Calculated properties

MoNbN2 [P4/mmm] by DFT (PBE) (remark: doubtful) → mean Fermi speed 5.516 10⁵ m/s
zinc-blende MnN [F-43m], -2% biaxial strain in the (110) plane by DFT (PBEsol) → mean Fermi speed 1.416 10⁵ m/s, strain energy 4.125 meV/atom, mean in-plane stress σ∥ (positive = tensile) -4.054 GPa